A nanosheet of TlBr (+0.8% in-plane biaxial strain) was studied in DFT-r2SCAN, where its IP equals 5.77 eV.
Ti3C2Si (P63/mmc) was studied in PET-OMat-S (machine-learned potential), where its enthalpy of formation equals -0.87 eV per atom.
Ti3Co3SiGe2 (P-62c) was studied in MACE-MPA-0 (machine-learned potential), where its volume equals 13.5 Å3/atom.
Within DFT-PBEsol, In$_{2}$GaP$_{2}$Sb (P3m1) is found to have a volume of 26.4 Å3/atom.
Within PBEsol+U, Mg4MnO5 (R-3m) (+0.8% uniaxial strain along [0001]) is found to have a magnetic moment of 0.50 μ_B/atom.
KHgBr$_{3}$ (R$\bar{3}$c) was studied in PET-OMat-S (machine-learned potential), where its volume equals 34.1 Å3/atom.
In the lab, unstrained AlP (zincblende, F-43m) shows a smallest direct gap of 3.63 eV (4 K, optical). Within DFT-PBEsol, zinc-blende AlP (using the GaP cell parameters) is found to have a calculated smallest direct gap of 2.969 eV.
Within PBE+D3(BJ), Bi2O2Se (R-3m) is found to have a calculated smallest direct gap of 1.558 eV.
Within AM05, NiAl2 (P-3m1) (+0.5% biaxial strain in the (0001) plane) is found to have a N(E) within ~0.2 eV of E$_{F}$ of 0.424 states/eV per atom.
Within DFT-PBEsol, SnWO$_{5}$ (Pm) (+3.6% [001] uniaxial strain) is found to have a first-shell O bond distance (max.) of 2.130 Å and a mean strain normal to the load axis of -0.376 %.
MgZnO$_{2}$ (Cm) (-2% [100] uniaxial strain) was studied in rigid-ion Morse (force field), where its strain energy equals 1.144 meV/atom and its uniaxial stress σ (positive in tension) equals -1.454 GPa.
Within DFT-PBE, CuVOTe (P4/nmm) (ε$_{biax}$ = +1% in the (001) plane, all other strains zero) is found to have a N(E) within ~0.2 eV of E$_{F}$ of 0.515 states/eV per atom, a spin polarization around the Fermi energy of 72.64 % and a largest local spin magnetic moment μ$_{spin}$ of 1.971 Bohr magnetons.